DFT results

Task: estimate the r2SCAN+rVV10 result for RuNi<sub>3</sub>Si<sub>8</sub> (space group #12).
Answer: density of electronic states g(E) within roughly 0.4 eV on either side of the Fermi level 0.190 states/eV per atom

Q: What does DFT (LDA) give for W2Ti2SeSTe6 (space group Pm)?
A: The density of electronic states g(E) within roughly 0.4 eV on either side of the Fermi level is 0.464 states/eV per atom.

Task: estimate the DFT-PBEsol result for Pt<sub>6</sub>Si<sub>5</sub> (space group #11) (uniaxial strain ∥ [010]: -3%).
Answer: density of electronic states g(E) within roughly 0.4 eV on either side of the Fermi level 0.158 states/eV per atom, elastic strain energy 6.077 meV atom⁻¹ and uniaxial tensile stress (negative in compression) -4.250 GPa

Task: estimate the DFT-PBEsol result for MnFe<sub>2</sub>Ga (space group #139).
Answer: density of electronic states g(E) within roughly 0.4 eV on either side of the Fermi level 0.839 states/eV per atom and maximum atom-resolved spin moment 2.271 μB

Q: What does PW91 give for Hf6CoNi3Si6 (space group Cm) (+1.5% biaxial strain in the (001) plane, other dimensions held)?
A: The density of electronic states g(E) within roughly 0.4 eV on either side of the Fermi level is 0.533 states/eV per atom.

Task: estimate the GFN1-xTB (tight binding) result for TiZr<sub>2</sub>TaSe<sub>8</sub> (space group #12) ((100) in-plane biaxial strain of +1.5%) (remark: doubtful: it relaxed to a cell whose proportions differ from the given one's by over 8%).
Answer: density of electronic states g(E) within roughly 0.4 eV on either side of the Fermi level 0.766 states/eV per atom, elastic strain energy 3.165 meV atom⁻¹ and average in-plane stress (tensile positive) 1.438 GPa

Task: estimate the DFT-r2SCAN result for CoNi<sub>3</sub>Si<sub>8</sub> (space group #221) (remark: doubtful).
Answer: density of electronic states g(E) within roughly 0.4 eV on either side of the Fermi level 0.155 states/eV per atom

Task: estimate the DFT (LDA) result for Mn<sub>2</sub>FeTe<sub>3</sub> (space group #155) ((0001) in-plane biaxial strain of -2.25%).
Answer: density of electronic states g(E) within roughly 0.4 eV on either side of the Fermi level 1.157 states/eV per atom, spin polarization near the Fermi level -43.34 % and maximum atom-resolved spin moment 3.410 μB